DFT results

Task: estimate the DFT-r2SCAN result for wurtzite GaN with Ca on 12.5% of the cation sites and Zr on 12.5% of the cation sites (stress-free, one quasi-random Ga36Ca6Zr6N48 cell) (remark: not checked against measurements).
Answer: electromechanical coupling factor kt² 6.0 %

Task: estimate the DFT (LDA) result for Ca/O co-substituted wurtzite Al$_{0.67}$Sc$_{0.33}$N (2.08% of cation sites Ca, 2.08% of anion sites O) (0 GPa, Al$_{31}$Sc$_{16}$CaN$_{47}$O quasirandom supercell, single configuration) (remark: the same calculation in r2SCAN+rVV10 missed its lab check).
Answer: electromechanical coupling factor kt² 29.7 %

Q: What does r2SCAN+rVV10 give for wurtzite GaN with 12.5% Be and 12.5% Hf on the cation sublattice (0 GPa, Ga$_{36}$Be$_6$Hf$_6$N$_{48}$ quasirandom supercell, single configuration) (remark: not checked against measurements)?
A: The electromechanical coupling factor kt² is 8.1 %.

Q: What does DFT-r2SCAN give for wurtzite ZnO with Be on 16.7% of the cation sites (stress-free, one quasi-random Zn40Be8O48 cell) (remark: not checked against measurements)?
A: The electromechanical coupling factor kt² is 5.9 %.

Task: estimate the DFT-PBEsol result for wurtzite Al$_{0.75}$Sc$_{0.25}$N containing 16.7 at.% gallium relative to total cations ((0001) epitaxial film, -2% biaxial strain, alloy modeled by one Al$_{28}$Sc$_{12}$Ga$_8$N$_{48}$ SQS) (remark: the same calculation in r2SCAN+rVV10 missed its lab check).
Answer: electromechanical coupling factor kt² 6.9 %

Q: What does r2SCAN+rVV10 give for wurtzite AlN containing 8.33 at.% lanthanum relative to total cations (0 GPa, Al$_{44}$La$_4$N$_{48}$ quasirandom supercell, single configuration) (remark: this method missed its lab check)?
A: The electromechanical coupling factor kt² is 6.3 %.

Q: What does r2SCAN+rVV10 give for Zn/O co-substituted wurtzite GaN (4.17% of cation sites Zn, 4.17% of anion sites O) (0 GPa, Ga$_{46}$Zn$_2$N$_{46}$O$_2$ quasirandom supercell, single configuration) (remark: not checked against measurements)?
A: The electromechanical coupling factor kt² is 1.7 %.

Q: What does DFT-HSE06 give for wurtzite Zn0.67Mg0.33O with Hf on 2.08% of the cation sites and compensating vacancies on 2.08% of the cation sites (stress-free, one quasi-random Zn30Mg16HfO48 cell) (remark: not checked against measurements)?
A: The electromechanical coupling factor kt² is 16.9 %.